{"formula": "one added water molecule (whole or as two hydroxyls) in amorphous In-Ga oxide (In:Ga = 3:1)", "case": "at a site beside a void where it rests at charge 0 as two hydroxyls, with O bonded to Ga at 2.17 Å, In at 2.21 Å, In at 2.29 Å, and O bonded to In at 2.16 Å, In at 2.19 Å, In at 2.35 Å", "xc": "HSE06 (relaxed in HSE06)", "remark": "a learned potential made the glass; not checked against measurements, and a related check on crystals missed; one site in one model", "E(2 OH) − E(intact molecule) [eV]": -1.22}
{"formula": "one excess H₂O, molecular or hydrolysed into two hydroxyls, in a-InGaO (In:Ga = 2:1)", "case": "averaged over void-adjacent sites", "xc": "HSE06 hybrid DFT", "remark": "a learned potential made the glass; not checked against measurements, and a related check on crystals missed", "E(2 OH) − E(intact molecule) [eV]": -0.61}